Ga2SSeTe (space group Cm, no. 8)
functional: DFT-HSE06
theoretical smallest direct gap: 1.613 eV
hole mass (harmonic mean over directions): 0.637 m_e

HoSI (space group Pmmn, no. 59), 2D sheet, 1-layer
functional: BLYP+U+D3(BJ)
net magnetic moment: 1.33 μB per atom

MnNi4Ge (space group C2/m), (100) surface, 11.2 Å film
functional: PET-OMat-S (machine-learned potential)
surface energy: 2.19 J/m²

(10-10)-oriented MgZn2-type KAg2 surface, 5.0 Å thick film
functional: DFT (LDA)
remark: doubtful: it includes the strain energy of another functional's geometry
surface energy: 0.64 J/m²

Cd2GeSe4 (space group I-42m)
functional: SCAN+rVV10
hole mass (harmonic mean over directions): 0.751 m_e

Nb5Ru (space group P4/mmm, no. 123)
functional: r²SCAN+D3(BJ)
formation energy: -0.16 eV per atom

Sr2RuH6 (space group Fm-3m, no. 225)
functional: WC
formation energy: -0.75 eV per atom

CdO (space group I4/m), neutral Cd vacancy, 24-atom cell
functional: optB86b-vdW
theoretical widest gap near the Fermi level: 0.419 eV
theoretical gap between filled and empty levels: 0.046 eV
observed: undoped CdO (phase not stated): band gap 0.84 eV (100 K, indirect, thermoreflectance)